Simulation summary

Compound, Space group, Theory, Result
AgAuI4, C2/m, PET-MAD-S 1.6+D3(BJ) (machine-learned potential), lowest zone-center optical phonon frequency (negative if imaginary) 34.35 1/cm
Hf2VTe6, C2/m, rev-vdW-DF2, theoretical density 7.409 g/cm3; mean nearest-neighbour distance 2.806 Å; a 17.66 Å; unit-cell parameter b 3.817 Å; c lattice constant 8.256 Å; cell angle beta (conventional cell) 109.1 deg